Computed values

Formula	Symmetry	Theory	r2SCAN BTE coherent share of κ<sub>lat</sub> at 300 K [%]	max/min LTC anisotropy at 300 K (DFT-r2SCAN + BTE)	Smallest eigenvalue of the κ<sub>L</sub> tensor at 300 K (r2SCAN-BTE) [W/(m·K)]	Average phonon linewidth-to-frequency ratio at 300 K from the Boltzmann transport equation with r2SCAN [%]	Isotropic average of the lattice thermal conductivity tensor at 300 K (Boltzmann transport, r2SCAN meta-GGA) [W/(m·K)]
CuCdAlS<sub>3</sub>	Cm, monoclinic	Boltzmann equation in r²SCAN	1.62	1.43	4.84	3.07	5.73